Compound	Symmetry	Theory	Result
Ba2AlMoO6	I4/mmm	r²SCAN+U	elastic constant (C11) 331 GPa; elastic constant (C12) 69.8 GPa; elastic constant (C13) 121 GPa; elastic constant (C33) 255 GPa; elastic constant (C44) 107 GPa; elastic constant (C66) 70.9 GPa
orthorhombic Sr6Ca5Mg	Immm, no. 71	r2SCAN	volume 47.5 Å³ per atom
orthorhombic Mg14NbSn	Amm2, no. 38	r2SCAN	formation energy 0.03 eV per atom
B11 TiAu	-	r2SCAN	bulk modulus 156 GPa
tetragonal LaMnAs2	I4/mmm, no. 139	r2SCAN	quadrupole coupling size (Mn) 5.84 MHz; highest NQR line (Mn) 1.75 MHz
tetragonal Hf2TaAl	P4/mmm, no. 123	r2SCAN	states at the Fermi level 0.92 per eV per atom
tetragonal ScMg5Ag4	P4/mmm, no. 123	r2SCAN	bulk modulus 64 GPa
monoclinic C16H12CuN4O4	C2/c, no. 15	r²SCAN+rVV10	elastic constant (C11) 24.5 GPa; elastic constant (C12) 8.2 GPa; elastic constant (C13) 5.7 GPa; elastic constant (C22) 17.1 GPa; elastic constant (C23) 10.1 GPa; elastic constant (C33) 14.9 GPa
tetragonal TiNiPd2	P4/mmm, no. 123	r2SCAN	permittivity at 633 nm (ε1) 6.9; permittivity at 633 nm (ε2) 48
orthorhombic SrIn3Sn	Cmcm, no. 63	r2SCAN	permittivity at 633 nm (ε1) 2.0; permittivity at 633 nm (ε2) 28
monoclinic Mg2CuAuAs2	Pm, no. 6	r2SCAN	states at Fermi level with spin-orbit coupling 0.03 per eV per atom
orthorhombic YCuMgSe3	Cmcm, no. 63	r2SCAN	electrons per atom (filled shells, Y 4d) 1.9; electrons per atom (filled shells, Cu 3d) 9.7; band centre from the valence band top (filled shells, Cu 3d) -2.20 eV; electrons per atom (filled shells, Se 4p) 4.9; band centre from the valence band top (filled shells, Se 4p) -3.13 eV